Simulation summary

SnO₂-In₂O₃-SiO₂-Ga₂O₃ glass (21.4 mol% SiO₂, 10.7 mol% In₂O₃ and 8.3 mol% Ga₂O₃, balance SnO₂); r2SCAN+rVV10 (remark: a learned potential made the glass); volumetric mass density 5.76 g/cm^3